Computed values

## C$_{14}$H$_{38}$N$_{8}$NiO$_{12}$ (P$\bar{1}$, No. 2)
r2SCAN+rVV10 results
V$_{zz}$ at the Ni nucleus: 8.82 ×10²¹ V/m²
quadrupole asymmetry parameter for nickel: 0.08
Ni quadrupolar coupling magnitude: 34.6 MHz
max. NQR freq. (Ni): 17.3 MHz

## La$_{2}$Zn$_{2}$In$_{3}$ (Cmcm, No. 63)
DFT (r2SCAN) results
V$_{zz}$ at the Zn nucleus: -2.80 ×10²¹ V/m²
quadrupole asymmetry parameter for zinc: 0.51
Zn quadrupolar coupling magnitude: 8.27 MHz
max. NQR freq. (Zn): 2.37 MHz

## YSc2Ni4Si4 (Immm)
DFT (r2SCAN) results
V$_{zz}$ at the Ni nucleus: -2.64 ×10²¹ V/m²
quadrupole asymmetry parameter for nickel: 0.67
Ni quadrupolar coupling magnitude: 10.3 MHz
max. NQR freq. (Ni): 5.54 MHz

## ScNb$_{4}$Te$_{8}$ (P6$_{3}$/mmc, No. 194)
r2SCAN+rVV10 results
V$_{zz}$ at the Sc nucleus: -2.29 ×10²¹ V/m²
quadrupole asymmetry parameter for scandium: 0.00
Sc quadrupolar coupling magnitude: 12.2 MHz
max. NQR freq. (Sc): 2.61 MHz

## Pt$_{2}$AgAu (C2/m, No. 12)
DFT (r2SCAN) results
V$_{zz}$ at the Ag nucleus: 4.53 ×10²¹ V/m²
quadrupole asymmetry parameter for silver: 0.12

## Mg$_{2}$GaCrN$_{4}$ (Pmn2$_{1}$, No. 31)
DFT (r2SCAN) results
V$_{zz}$ at the Mg nucleus: -0.87 ×10²¹ V/m²
quadrupole asymmetry parameter for magnesium: 0.55
Mg quadrupolar coupling magnitude: 4.18 MHz
max. NQR freq. (Mg): 1.19 MHz
V$_{zz}$ at the Ga nucleus: 1.90 ×10²¹ V/m²
quadrupole asymmetry parameter for gallium: 0.05

## YBiSe$_{3}$ (R3m, No. 160)
r2SCAN+rVV10 results
V$_{zz}$ at the Y nucleus: 2.40 ×10²¹ V/m²
quadrupole asymmetry parameter for yttrium: 0.00
V$_{zz}$ at the Bi nucleus: 1.10 ×10²¹ V/m²
quadrupole asymmetry parameter for bismuth: 0.00
Bi quadrupolar coupling magnitude: 11.2 MHz
max. NQR freq. (Bi): 1.87 MHz

## BaAgScTe$_{3}$ (P2$_{1}$/m, No. 11)
r2SCAN+rVV10 results
V$_{zz}$ at the Ag nucleus: 0.95 ×10²¹ V/m²
quadrupole asymmetry parameter for silver: 0.15
V$_{zz}$ at the Ba nucleus: 3.13 ×10²¹ V/m²
quadrupole asymmetry parameter for barium: 0.53
Ba quadrupolar coupling magnitude: 17.9 MHz
max. NQR freq. (Ba): 9.34 MHz

## FrF$_{4}$ (P2$_{1}$/c, No. 14)
DFT (r2SCAN) results
V$_{zz}$ at the Fr nucleus: 15.4 ×10²¹ V/m²
quadrupole asymmetry parameter for francium: 0.32

## BeCl2 (I41/acd)
DFT (r2SCAN) results
V$_{zz}$ at the Be nucleus: -0.04 ×10²¹ V/m²
quadrupole asymmetry parameter for beryllium: 0.77
Be quadrupolar coupling magnitude: 0.051 MHz
max. NQR freq. (Be): 0.028 MHz

## LiYCr$_{2}$O$_{8}$ (I$\bar{4}$m2, No. 119)
DFT (r2SCAN) results
V$_{zz}$ at the Li nucleus: 0.073 ×10²¹ V/m²
quadrupole asymmetry parameter for lithium: 0.00
Li quadrupolar coupling magnitude: 0.071 MHz
max. NQR freq. (Li): 0.035 MHz
V$_{zz}$ at the Y nucleus: 3.85 ×10²¹ V/m²
quadrupole asymmetry parameter for yttrium: 0.00

## SrFe(SeO$_{4}$)$_{2}$ (P$\bar{1}$, No. 2)
r2SCAN+U results
V$_{zz}$ at the Se nucleus: -1.19 ×10²¹ V/m²
quadrupole asymmetry parameter for selenium: 0.68